Calculated properties

We ran r2SCAN+rVV10 on P21/c ZrO₂ with 6.25% of the cations replaced by Eu, charge-balanced by O vacancies at 1.56% site concentration (no applied stress, one SQS realization with cell contents Zr₃₀Eu₂O₆₃) and found that its lattice angle β is 99.1 ° and its volume per cation site is 35.68 Å3. When an Al substitutional on Ga paired with a Ca substitutional on Ga in monoclinic Ga₂O₃ (charge 0, spin 1/2, on the Ga site with 6 O at a mean 2.00 Å and the Ga site with 6 O at a mean 2.00 Å, about C1 symmetry, nucleus: Ca with 6 O at 2.14 to 2.32 Å, part of the defect, 2.32 Å from the atom with the most spin) is calculated with r2SCAN on HSE06 geometries (remark: the isotropic part lacks core polarization), the isotropic ⁴³Ca hyperfine coupling a is 2.97 MHz and the anisotropic ⁴³Ca hyperfine constant b (A∥ = a + 2b) is -0.10 MHz. When rutile TiO₂ with 1 Ti replaced by Nd and 1 by Ta in a supercell of 16 formula units (minimum-energy arrangement among those tried, cell and ions relaxed to zero stress, Cm, a ≤ b along the undistorted rutile axes, single-domain state, fixed cell, 0 K) is calculated with DFT-LDA (remark: the same calculation in r2SCAN+rVV10 missed its lab check; the rutile cell is partly reconstructed; the rutile cell can't hold a distortion that may lower it; the cell is polar, so this may be a frozen ferroelectric's response; undoped rutile TiO2 comes out much too soft), the average total (electronic + ionic) dielectric constant is 277, the static dielectric constant along a is 231, the static ε_r along b is 231 and the static dielectric tensor component ε_cc is 368. We ran r2SCAN+rVV10 on the ligand transfer O* + TaF5 → O-TaF4* + F*, which hands F to a top Si atom (originally bonded to 4 O) on a-SiO₂ with 1.4 free OH/nm² (simulation cell with a 1.45 nm² cross-section parallel to the surface) (remark: one patch of a glass that a learned potential made; the site is in a strained three-membered ring; the surface is metastable, as it has a lower form) and found that its zero-point correction to the activation barrier from the adsorbed state is 0.01 eV, its change in zero-point energy from the separated reactants to the transition state is 0.04 eV and its zero-point energy contribution to the adsorption energy prior to reaction is 0.03 eV.